Simulation summary

Formula  Symmetry  System  Theory  Result
BaNi2Ga2  Cmcm  -  HSE06  electronic density of states near the Fermi level (within about 0.4 eV) 0.468 states/eV per atom
La2Rh4GaSn3  P-4m2  -  PBEsol  electronic density of states near the Fermi level (within about 0.4 eV) 0.696 states/eV per atom
Ta2Cr  I4/mmm  -  OFR2  electronic density of states near the Fermi level (within about 0.4 eV) 1.121 states/eV per atom
WMo9  P4/mmm  -  PBEsol  electronic density of states near the Fermi level (within about 0.4 eV) 0.631 states/eV per atom
TaNb2WS8  R3m  Ta_Nb[0] center (site 2 of 2), 36-atom cell  rVV10  electronic density of states near the Fermi level (within about 0.4 eV) 0.533 states/eV per atom
Ca2Ni4InSi3  P-4m2  Si_Ni[0] center (site 3 of 3), 30-atom cell  rVV10  electronic density of states near the Fermi level (within about 0.4 eV) 0.532 states/eV per atom
RhCoCuAl3  C2  -  PBEsol  electronic density of states near the Fermi level (within about 0.4 eV) 0.463 states/eV per atom
ZrNb2WN4  P3m1  Ta_Nb center (site 1 of 2), 1 in 8  vdW-DF3-opt1  electronic density of states near the Fermi level (within about 0.4 eV) 0.317 states/eV per atom
Pt  I4/mmm  Lu_Pt center, 1 in 36  HSE06  electronic density of states near the Fermi level (within about 0.4 eV) 1.063 states/eV per atom
Heusler LiIrGa2  -  Sn_Ga center, 1 in 16  PBEsol  electronic density of states near the Fermi level (within about 0.4 eV) 0.410 states/eV per atom
ZrCuSi  Pnma  Li_Cu center, 1 in 8  TASK  electronic density of states near the Fermi level (within about 0.4 eV) 0.383 states/eV per atom
ScHfAl4  F-43m  V_Hf[0] center, 48-atom cell  HSE06  electronic density of states near the Fermi level (within about 0.4 eV) 0.332 states/eV per atom
La2AgAl7  P-4m2  neutral Al vacancy (site 5 of 5), 30-atom cell  HSE06  electronic density of states near the Fermi level (within about 0.4 eV) 0.272 states/eV per atom
Hf2Ge  P-62m  Ti_Hf center (11-fold site), 1 in 18  r2SCAN  electronic density of states near the Fermi level (within about 0.4 eV) 0.470 states/eV per atom
ScGe3  Cmcm  Ge_Sc[0] center, 32-atom cell  r2SCAN  electronic density of states near the Fermi level (within about 0.4 eV) 0.343 states/eV per atom
Au5Ag4In3  Cm  V_In[0] center (next to 3 Ag, 5 Au and 4 In), 36-atom cell  BLYP  electronic density of states near the Fermi level (within about 0.4 eV) 0.275 states/eV per atom
PdAgTl2Cl6  Fm-3m  Sn_Tl center, 1 in 8  r2SCAN  electronic density of states near the Fermi level (within about 0.4 eV) 0.260 states/eV per atom
La4CuZn  P4/mmm  Cd_Cu center, 1 in 4  PBEsol  electronic density of states near the Fermi level (within about 0.4 eV) 1.183 states/eV per atom
LaYRu4  F-43m  -  PBEsol  electronic density of states near the Fermi level (within about 0.4 eV) 1.380 states/eV per atom
Sc4MnCu3  Pmmm  -  N12  electronic density of states near the Fermi level (within about 0.4 eV) 1.175 states/eV per atom; spin polarization near the Fermi level -28.73 %; maximum atom-resolved spin moment 2.583 Bohr magnetons
Co3Se4  I41/amd  Sb_Se center, 1 in 16  r2SCAN  electronic density of states near the Fermi level (within about 0.4 eV) 0.728 states/eV per atom
BaNi3Ge2  P63/mmc  -  r2SCAN  electronic density of states near the Fermi level (within about 0.4 eV) 0.612 states/eV per atom
Ta3Mo2  I4/mmm  -  LDA  electronic density of states near the Fermi level (within about 0.4 eV) 0.893 states/eV per atom
A15 V3Ir  Pm-3n  Pt_Ir center, 1 in 8  optB86b-vdW  electronic density of states near the Fermi level (within about 0.4 eV) 0.894 states/eV per atom